a hydrogen-like model (on r2SCAN+rVV10's band mass) predicts that Hᵢ in ordered CdTe₀.₂Se₀.₈ in P3m1, trigonal (remark: a hydrogen-like estimate) has a defect's deepest level, from the nearer band edge of 0.02 eV and a defect's donor level, below the conduction-band bottom of 0.02 eV. r2SCAN+rVV10 predicts that InSe in P-3m1 has a volume of 29 Å³/atom. an optimally tuned hybrid (PBE-based, with a spin-orbit correction) predicts that orthorhombic GeS in Pnma has a theoretical excess of the least direct gap over the band gap, by the optimally tuned hybrid of 0.00 eV. r2SCAN meta-GGA gives HfRhGe in Pnma a net moment of 0.0 μB/atom. r2SCAN meta-GGA gives the (301) surface of Hf2MoSi2 in P4/mbm a surface energy of 2.5 J/m2. DFT (PBEsol) gives Ti₆ZnSb in P6̄m2, hexagonal an energy of formation of -0.3 eV/atom. r2SCAN meta-GGA predicts that Ga₈Zr₃₂BN₂₄ in P6̄m2, hexagonal (without spin polarization) has an energy of formation of -1.6 eV/atom. r2SCAN+rVV10 gives sodium hexafluorophosphate in Fm3̄m, cubic an energy of formation of -3.0 eV/atom. r2SCAN meta-GGA predicts that Oᵢ in Sc₆CN₂ in C2/m, monoclinic has a binding energy of one added O atom of 6.83 eV, a volume that one added O atom takes up of -6.3 Å³ and a change of the cell's net moment with one O atom added of 0.00 μB. r2SCAN meta-GGA gives Y₄Zr₃O₁₂ in P1̄, triclinic a net moment of 0.0 μB/atom. DFT (PBEsol) predicts that the (210) surface of HfPtGe in Pnma, orthorhombic has a work function of 4.5 eV. the study of adsorption in HSE06+D4 (starting from r2SCAN+rVV10's structures) predicts that the (010) surface of ordered Sn₀.₅Ge₀.₅Se in Pmc2₁, orthorhombic has an adsorption energy of H by HSE06+D4 of 0.97 eV. r2SCAN+rVV10 gives OsVTe₃ in P2₁/m, monoclinic a bulk modulus of 36 GPa. a calculation of Ce³⁺'s light (r2SCAN+U ΔSCF and a learned potential's force constants) gives SrAlSiN₃ in Pmc2₁, orthorhombic a width of each of Ce³⁺'s two emission bands at 300 K of 268 meV. r2SCAN meta-GGA gives the (211) surface of Zr₃Si in P4₂/n, tetragonal a work function of 4.0 eV. r2SCAN meta-GGA predicts that Ba₂YBiO₆ in C2/m, monoclinic has a net moment of 0.0 μB/atom. HSE06 hybrid DFT predicts that Ca₂Hf₃O₈ in C2/m, monoclinic has a theoretical least direct gap of 5.96 eV. r2SCAN meta-GGA predicts that AuHf8Ti15O48 in Cm has a bulk modulus of 170 GPa. r2SCAN meta-GGA predicts that Ni₃Ir₂ in I4/mmm, tetragonal has a bulk modulus of 264 GPa. r2SCANh predicts that Ba7MgNb16O48 in Fmm2 has a volume of 14 Å³/atom. DFT (PBEsol) gives the (311̄) surface of Sc₃Se₂S₂ in C2/m, monoclinic a work function of 4.0 eV. r2SCAN meta-GGA gives monoclinic Nb₆C₅ an energy of formation of -0.7 eV/atom. r2SCAN meta-GGA predicts that Sc₂PbN in P6₃/mmc, hexagonal has a bulk modulus of 110 GPa. r2SCAN+rVV10 gives ordered SrSe₀.₅S₀.₅ in R3̄m, rhombohedral a theoretical band gap of 2.6 eV.